Simulation summary

- unmodified cobalt (0001), ordered monolayer of the thiol C12H23F3S (R-SH → RS* + ½ H2, R = 12,12,12-trifluorododecyl), 4.76 molecules/nm², 1 per cell: rev-vdW-DF2 number of tail bonds in the gauche conformation 0 per cell, avg. no. of bonds to substrate 3 per molecule, avg. bond length, adsorbate S to substrate Co 2.26 Å
- bare (100) surface of TiN, ordered monolayer of the phosphonic acid C12H27O3P (R-PO(OH)2 → RPO3* + H2, R = dodecyl), 4.48 molecules/nm², 2 per cell: rev-vdW-DF2 number of tail bonds in the gauche conformation 0 per cell, avg. no. of bonds to substrate 2.5 per molecule, avg. bond length, adsorbate O to substrate Ti 1.91 Å
- unmodified ruthenium (0001), ordered monolayer of the phosphonic acid C8H19O3P (R-PO(OH)2 → RPO3* + H2, R = octyl), 3.17 molecules/nm², 1 per cell: rev-vdW-DF2 number of tail bonds in the gauche conformation 0 per cell, avg. no. of bonds to substrate 3 per molecule, avg. bond length, adsorbate O to substrate Ru 2.06 Å
- unmodified copper (111), ordered monolayer of the phosphonic acid C11H26NO3P (R-PO(OH)2 → RPO3H* + ½ H2, R = 11-aminoundecyl), 3.64 molecules/nm², 1 per cell: rev-vdW-DF2 number of tail bonds in the gauche conformation 0 per cell, avg. no. of bonds to substrate 3 per molecule, avg. bond length, adsorbate O to substrate Cu 2.16 Å